Calculated properties

Q: What does r²SCAN+rVV10 give for a free-standing (101) film of 8 cation layers cut from polar orthorhombic (Pca21) Hf0.5Zr0.5O2 (polar axis c, Hf and Zr in alternate planes, at -3% biaxial strain, bare) (remark: not checked against measurements; it may have no barrier to the lower form; only metastable; the k-mesh can miss a band edge)?
A: The electron affinity χ of the positively poled surface, referenced to the bulk conduction band minimum is 0.95 eV and the χ (bulk CBM, P⁻ surface) is 3.44 eV.

Q: What does one-shot HSE06 on r²SCAN+rVV10 orbitals and geometries give for a free-standing (110) film of 6 cation layers cut from rutile (P42/mnm) SnO2 (2×1 cell, bare) (remark: not checked against measurements; the k-mesh can miss a band edge)?
A: The EA (bulk band edge, mean of both faces) is 6.28 eV.

Q: What does r²SCAN+rVV10 give for a free-standing (010) slab of nonpolar orthorhombic (Pbcn) HfO2 with 6 cation layers (indexed with a = 4.9 Å, b = 5.7 Å, c = 5.2 Å, coverage of 1 H2O per 25 Å² on each surface) (remark: not checked against measurements; it may have no barrier to the lower form; sensitive to the arrangement of H; only metastable; the k-mesh can miss a band edge)?
A: The EA (bulk band edge, mean of both faces) is 1.88 eV.

Q: What does r²SCAN+rVV10 give for an unsupported (010) nanosheet of 10 cation layers taken from the θ polymorph of Al2O3 (C2/m) (indexed with a = 11.8 Å, b = 2.9 Å, c = 5.6 Å, coverage of 3 HF per 64 Å² on each surface) (remark: not checked against measurements; sensitive to the arrangement of H; the k-mesh can miss a band edge)?
A: The EA (bulk band edge, mean of both faces) is 2.71 eV.

Q: What does one-shot HSE06 on r²SCAN+rVV10 orbitals and geometries give for a slab model of the orthorhombic Pca21 ZrO2 (111) surface (free-standing, 6 cation layers) (polar axis [001], adsorbed species: OH⁻ (positive face) and H⁺ (negative face), 1 each per 46 Å²) (remark: not checked against measurements; sensitive to the arrangement of H; the k-mesh can miss a band edge)?
A: The electron affinity χ of the positively poled surface, referenced to the bulk conduction band minimum is 2.02 eV and the χ (bulk CBM, P⁻ surface) is 1.58 eV.

Q: What does one-shot HSE06 on r²SCAN+rVV10 orbitals and geometries give for a free-standing (101)-oriented anatase TiO2 film (I41/amd, 6 cation layers thick) (2×1, no adsorbates, 1 Ba_Ti + 1 V_O / 39 Å², dopants mid-film) (remark: not checked against measurements; one-shot gaps come out too wide in this compound; the k-mesh can miss a band edge)?
A: The E_EA on the high-vacuum-level side of the film is 4.50 eV, the electron affinity (EA) on the lower-vacuum-level side is 4.08 eV and the computed electronic band gap (counting any surface states) is 3.92 eV.